Simulation summary

Crystal & Symmetry & Method & Isochoric specific heat capacity (298 K) [J/(g K)] \\
\hline
FRbS2Zr & P21/m & r2SCAN+rVV10 & 0.436 \\
B6Co4O13 & I-43m & r2SCAN+U & 0.625 \\
1:2 ordered perovskite barium magnesium niobate & - & r2SCAN & 0.395 \\
SrCoO3 & Pna21 & r2SCAN+U & 0.491 \\
Au2InSbSe4 & P1 & r2SCAN+rVV10 & 0.203 \\
GdFeO3-type bismuth manganite & - & r2SCAN+U & 0.334 \\
AlNOZn & Pca21 & r2SCAN & 0.567 \\
CrNb3O24P6 & R3 & r2SCAN+U & 0.601 \\
CeNaSe2 & R-3m & r2SCAN+rVV10 & 0.301 \\
chalcopyrite AgGaSe2 & I-42d & r2SCAN+rVV10 & 0.283 \\
BaYCo2O5 & P1 & r2SCAN+U & 0.440 \\
Ag2Ga2Se3Te & C2 & r2SCAN+rVV10 & 0.265 \\
Ba(ClO3)2·H2O & C2/c & r2SCAN & 0.623 \\
lithium thioantimonite & Pna21 & r2SCAN & 0.649 \\
MgZr(PO4)2·4H2O & P-1 & r2SCAN & 0.878 \\
CaSn5Te6 & C2/m & r2SCAN+rVV10 & 0.210 \\
Ac2O2Se & P-3m1 & r2SCAN & 0.201 \\
C7H10O5 & P1 & r2SCAN+rVV10 & 1.03 \\
ullmannite-type BiIrTe & - & r2SCAN & 0.136 \\
AlAs8In7 & F-43m & r2SCAN+rVV10 & 0.263 \\
NiO6SrTe & P312 & r2SCAN+U & 0.437 \\
matlockite-type samarium oxychloride & - & r2SCAN & 0.322 \\
copper iron selenide & P-42m & r2SCAN & 0.341 \\
GeOSSr & Pbcm & r2SCAN & 0.424 \\
Ag2Al2S3Se & C2 & r2SCAN & 0.399 \\
CdMgSe2 & Cm & r2SCAN+rVV10 & 0.318 \\
vanadium(III) chloride & P-1 & r2SCAN+U+rVV10 & 0.576 \\
AuBaSbSr & F-43m & r2SCAN+rVV10 & 0.181 \\
BaAu2SiSe3S & P1 & r2SCAN+rVV10 & 0.224 \\
Au2O7Se2 & Pba2 & r2SCAN+rVV10 & 0.309 \\
Bi2S4Sr3Te2 & R-3m & r2SCAN+rVV10 & 0.247 \\
ISe2Tl5 & I4/mcm & r2SCAN+rVV10 & 0.151 \\